Computed values

Zr2RuGe2(100) in P4/mbm, no. 127 (9.7 Å thick film) was studied in DFT (PBEsol), where its mean density of states in a window of roughly ±0.2 eV centred on EF equals 0.707 states/eV per atom.

A thin (110)-oriented layer of MgTiZn2 (approx. thickness 9 Å, Ag instead of the outermost Mg) was studied in DFT (PBEsol), where its mean density of states in a window of roughly ±0.2 eV centred on EF equals 0.748 states/eV per atom, its spin polarization ratio near the Fermi energy equals 14.90 % and its maximum site-projected spin moment equals 0.731 μB.

Within rev-vdW-DF2, the (001) surface of AuSn5P4 in I4/mmm (13.8 Å film) is found to have a mean density of states in a window of roughly ±0.2 eV centred on EF of 0.376 states/eV per atom.

Within HSE06 hybrid DFT, Ir3ZnGa2 in P4/mmm, no. 123 is found to have a mean density of states in a window of roughly ±0.2 eV centred on EF of 0.152 states/eV per atom.

Within r2SCAN meta-GGA, Sr2Ca6Ir in Fm-3m, no. 225 (remark: doubtful) is found to have a mean density of states in a window of roughly ±0.2 eV centred on EF of 0.722 states/eV per atom.

The (110) surface of MnFe2PtNi2 in P4mm (7.4 Å film) was studied in DFT (PBEsol) (remark: not the ground state), where its mean density of states in a window of roughly ±0.2 eV centred on EF equals 0.964 states/eV per atom, its spin polarization ratio near the Fermi energy equals -50.30 % and its maximum site-projected spin moment equals 4.005 μB.

Within optB88-vdW, a thin (0001)-oriented layer of VCo3 (approx. thickness 14 Å, Fe instead of the outermost Co) (remark: doubtful) is found to have a mean density of states in a window of roughly ±0.2 eV centred on EF of 1.082 states/eV per atom, a spin polarization ratio near the Fermi energy of -7.75 % and a maximum site-projected spin moment of 1.978 μB.

The (110) surface of HfZr5In4 in P4/mmm (4.4 Å film) was studied in HSE06 hybrid DFT, where its mean density of states in a window of roughly ±0.2 eV centred on EF equals 1.278 states/eV per atom.

The (100) surface of CoGa2 in I4/mmm (7.9 Å film) was studied in DFT (PBEsol), where its mean density of states in a window of roughly ±0.2 eV centred on EF equals 0.695 states/eV per atom.

Within DFT (PBEsol), Mn2FeGe(110) in F-43m, no. 216 (6.0 Å thick film) (remark: doubtful) is found to have a mean density of states in a window of roughly ±0.2 eV centred on EF of 1.083 states/eV per atom, a spin polarization ratio near the Fermi energy of 10.89 % and a maximum site-projected spin moment of 3.001 μB.

Within DFT-LDA, Sc3GaO(110) in Cmcm, no. 63 (12.7 Å thick film) is found to have a mean density of states in a window of roughly ±0.2 eV centred on EF of 0.887 states/eV per atom.

Zr2Co2Sn in Cmmm, no. 65 was studied in r2SCAN meta-GGA, where its mean density of states in a window of roughly ±0.2 eV centred on EF equals 0.749 states/eV per atom.

Within r2SCAN meta-GGA, the (100) surface of NiBi in Cmcm (9.2 Å film) (remark: doubtful) is found to have a mean density of states in a window of roughly ±0.2 eV centred on EF of 0.566 states/eV per atom.

The (10-10) surface of Hf2VC3 in P-3m1 (10.9 Å film) was studied in DFT (PBEsol), where its mean density of states in a window of roughly ±0.2 eV centred on EF equals 0.519 states/eV per atom.

Within r2SCAN meta-GGA, BaRhZn2(11-20) in R3m, no. 160 (6.5 Å thick film) is found to have a mean density of states in a window of roughly ±0.2 eV centred on EF of 0.383 states/eV per atom.

Within HSE06 hybrid DFT, Sr3NiAu in C2/m, no. 12 is found to have a mean density of states in a window of roughly ±0.2 eV centred on EF of 0.704 states/eV per atom.